With PET-OMAD-S (machine-learned potential), we obtain for Ir3CuAl4 (P4/mmm) a lowest optical phonon frequency at Γ (imaginary shown as negative) of 77.87 1/cm.

Calculations on trigonal HfMo4Se10 (P-3m1) (same cell size and shape as HfSn4Se10) with optB86b-vdW yield an electronic DOS in a window of about ±0.4 eV centered on the Fermi energy of 0.942 states/eV per atom, a spin polarization P close to the Fermi level of 14.64 % and a largest on-site spin moment of 0.859 μ_B.